Simulation summary

Within DFT-PBE, PbSrHfSnO6 [No. 47] (external pressure of 9 GPa) is found to have an average volume per atom of 13.4 Å^3/atom.

Zn4S2SeTe [No. 156] (P3m1 ordering, 40% unlike pairs) was studied in DFT-PBE (remark: doubtful: it includes the strain energy of another functional's geometry), where its energy measured from that of the P3m1 ordering with an unlike-pair fraction of 20% equals 1.039 meV/atom.